| formula | symmetry | system | theory | remark | result |
|---|---|---|---|---|---|
| N-for-O substitution in amorphous Ga-Zn oxide with 1 Ga to every 5 Zn | - | O site, original bond lengths 1.81 Å (Ga), 1.86 Å (Zn), 1.92 Å (Zn), Fermi energy at the CBM, relative to ½N2 and ½O2 | HISS | a learned potential made the glass; not checked against measurements, and a related check on crystals missed; a single hole may be bound too weakly; one site in one model | defect formation energy, q = 0 4.56 eV |
| N-for-O substitution in amorphous In-Ga oxide with 3 In to every 1 Ga | - | O site originally coordinated by two Ga at 1.84 and 1.98 Å and two In at 2.24 and 2.43 Å | DD-PBE0 | a learned potential made the glass; not checked against measurements, and a related check on crystals missed; a single hole may be bound too weakly; one site in one model | transition level ε(+/0) measured down from the CBM 0.33 eV; transition level ε(0/-) measured down from the CBM 0.86 eV; transition level ε(+/0) measured from the VBM 2.68 eV; transition level ε(0/-) measured from the VBM 2.15 eV |
| Ta(110) surface alloy with 25 at.% Ni in the outermost layer | - | - | RPBE | the added element's arrangement is assumed | electron work function 4.20 eV |
| Br⁻ + ReBr⁺ ion-pair channel of gas-phase ReBr2 under electron impact | - | - | r²SCAN-D4//ωB97X-D3(BJ) | not checked against measurements | reaction threshold energy from thermochemistry at 0 K 8.44 eV |
| YGa6 | P4/nbm | r2SCAN structure | HSE06 + Boltzmann transport with a constant mean free path | not checked against measurements | orbital MR (B ⊥ I, Bλ = 100 T nm, three-axis average) 3.7 %; orbital MR (B ⊥ I, Bλ = 1000 T nm, three-axis average) 100 %; longitudinal orbital magnetoresistance Δρ/ρ at Bℓ = 100 T nm, averaged over three axes 0.55 %; longitudinal orbital magnetoresistance Δρ/ρ at Bℓ = 1000 T nm, averaged over three axes 6.1 % |
| amorphous In-Ga-Zn oxide (In:Ga:Zn = 2:1:1) | - | Zn atom (bonded to 4 O; 3.34 Å from the defect) at an O vacancy (charge +2; the missing O was bonded to 1 In and 2 Ga; nearest metals In at 2.0 Å, Ga at 2.6 Å, Ga at 2.7 Å, Zn at 3.1 Å and Zn at 3.3 Å) | HSE06 on r²SCAN geometries | such values missed their lab check; a learned potential made the glass | C_Q(⁶⁷Zn) -35.3 MHz |
| a 4-atom Pt cluster on hydroxylated α-Al2O3(0001), with 15.3 bridging OH per nm² | - | lowest form found, unreacted with the surface | rev-vdW-DF2 | the same calculation in r2SCAN+rVV10 missed its lab check | −E_form per atom of the adsorbed cluster, relative to isolated adatoms (positive = stable) 1.45 eV; excess energy per atom relative to the bulk metal 2.42 eV; fragmentation energy into adsorbed clusters of 2 and 2 atoms 2.52 eV |
| monoclinic Y5S7 | C2/m | r2SCAN-optimized geometry with lattice parameters b < c < a | r²SCAN + Boltzmann transport with a constant mean free path | not checked against measurements | orbital MR (B ⊥ I, Bλ = 100 T nm, three-axis average) 0.86 %; orbital MR (B ⊥ I, Bλ = 1000 T nm, three-axis average) 45 %; longitudinal orbital magnetoresistance Δρ/ρ at Bℓ = 100 T nm, averaged over three axes 0.18 %; longitudinal orbital magnetoresistance Δρ/ρ at Bℓ = 1000 T nm, averaged over three axes 7.5 % |
| the first intermediate in the aqueous cleavage of the Si-O bond of SiH(OH)2-OSiH3 (a cluster model of hydrogen silsesquioxane) by HF | - | 3 further explicit waters, etchant at 1 mol/L, associative path; at this point: adduct | ωB97M-V/SMD//B3LYP-D4 | - | bond order (Wiberg) of the Si–O linkage to the departing fragment 0.50; IAO atomic charge at the Si centre 1.68 e; leaving-oxygen IAO charge -0.99 e; WBI(Si–F, new bond) 0.47 |
| zero-bias junction of w-Al0.75Y0.25N(0001) with Ta-terminated TaN(111) on both sides | - | rock-salt TaN strained to fit a film 8 cation layers thick, ordered alloy with the less common cation in zigzag chains, sharp interfaces, single domain, polarized toward the interface in question | r²SCAN+rVV10 | not checked against measurements; the electrode is strained by up to 7.8%; an electrode reconstructed | number of contacts per unit area between film Y and electrode N atoms 2.7 per nm²; minimum d(Y–N) across the interface (film Y, electrode N) 2.14 Å; mean interfacial bond length between film Y and electrode N 2.14 Å; number of contacts per unit area between film N and electrode Ta atoms 2.7 per nm²; minimum d(N–Ta) across the interface (film N, electrode Ta) 2.51 Å; mean interfacial bond length between film N and electrode Ta 2.51 Å |
| Si(110), with one H on each top Si atom, after replacing 4.8 H per nm² by F | - | reaction H(surface) + HF(g) → F(surface) + H2(g), 1.25 nm² cell | RPBE//r²SCAN+rVV10 | r2SCAN+rVV10 missed its lab check on metals | integral reaction energy at this coverage, averaged from zero coverage -0.82 eV; mean ΔE_rxn from 2.4 nm⁻² up to this coverage -0.81 eV |
| initially clean GaN(10-10) with 3.0 adsorbed HCl molecules per nm² | - | reaction HCl(g) → HCl(surface, split or whole), 0.99 nm² surface cell | RPA@PBEsol//r²SCAN+rVV10 | not checked against measurements | integral reaction energy at this coverage, averaged from zero coverage -3.02 eV |